Simulation summary

Task: estimate the RPBE//rev-vdW-DF2 result for N2H4* dissociation to NH2NH* + H* on CH2CHCH2/Rh(111) with 3.0 CH2CHCH2 species/nm² (slab area 1.01 × 10⁻¹⁴ cm² per cell) (remark: any barrier to entering the layer is left out).
Answer: ETS relative to the gas-phase reactant 0.96 eV